Simulation summary

At the MACE-MPA-0+D3(BJ) (machine-learned potential) level, monoclinic Ag$_{4}$HgGe$_{2}$Te$_{7}$ (space group No. 9) shows a lowest optical phonon at the zone centre (negative if imaginary) of 15.00 cm⁻¹.

At the PET-OMAD-S (machine-learned potential) level, tetragonal BaAl$_{4}$ (space group No. 139) shows a lowest optical phonon at the zone centre (negative if imaginary) of 70.82 cm⁻¹.

At the MACE-MPA-0 (machine-learned potential) level, rhombohedral Zn$_{3}$SnSeTe$_{3}$ (space group No. 160) shows a lowest optical phonon at the zone centre (negative if imaginary) of -28.64 cm⁻¹.

At the GFN1-xTB (tight binding) level, cubic Rh$_{7}$Ag (space group No. 225) shows a lowest optical phonon at the zone centre (negative if imaginary) of 106.3 cm⁻¹.

At the DFT (r2SCAN) level, trigonal Rb$_{2}$AgCoCl$_{6}$ (space group No. 164) shows a lowest optical phonon at the zone centre (negative if imaginary) of 49.43 cm⁻¹.

At the MACE-MPA-0 (machine-learned potential) level, tetragonal HfTiCoSi$_{2}$ (space group No. 119) shows a lowest optical phonon at the zone centre (negative if imaginary) of 62.19 cm⁻¹.

At the DFT-PBEsol level, monoclinic SrCo$_{2}$NiF$_{8}$ (space group No. 10) (remark: not the ground state) shows a lowest optical phonon at the zone centre (negative if imaginary) of 34.14 cm⁻¹.

According to SevenNet-0 (machine-learned potential), orthorhombic BaRhCoSnSi (space group No. 44) has a lowest optical phonon at the zone centre (negative if imaginary) of 67.00 cm⁻¹.

At the MACE-MPA-0 (machine-learned potential) level, orthorhombic Ti$_{3}$HfC$_{3}$ (space group No. 63) shows a lowest optical phonon at the zone centre (negative if imaginary) of 120.0 cm⁻¹.

At the DFT-PBEsol level, cubic InSnSb (space group No. 216) shows a lowest optical phonon at the zone centre (negative if imaginary) of 56.09 cm⁻¹.

According to DFT-PBEsol, D022 niobium trialuminide has a lowest optical phonon at the zone centre (negative if imaginary) of 174.4 cm⁻¹.

At the r2SCAN+D3(BJ) level, C5H4N2O2 (space group P21/m) (at 3 GPa) shows a lowest optical phonon at the zone centre (negative if imaginary) of 58.99 cm⁻¹.

According to MACE-MPA-0 (machine-learned potential), tetragonal RuIr$_{8}$ (space group No. 139) has a lowest optical phonon at the zone centre (negative if imaginary) of 111.7 cm⁻¹.

According to SevenNet-0 (machine-learned potential), monoclinic GdY$_{3}$Ga$_{4}$O$_{12}$ (space group No. 6) has a lowest optical phonon at the zone centre (negative if imaginary) of 81.75 cm⁻¹.

At the MACE-MPA-0 (machine-learned potential) level, orthorhombic BaMg$_{5}$Cd$_{2}$ (space group No. 71) shows a lowest optical phonon at the zone centre (negative if imaginary) of 55.08 cm⁻¹.

According to DFT-PBEsol, orthorhombic IrCuN$_{4}$ (space group No. 65) has a lowest optical phonon at the zone centre (negative if imaginary) of -55.58 cm⁻¹.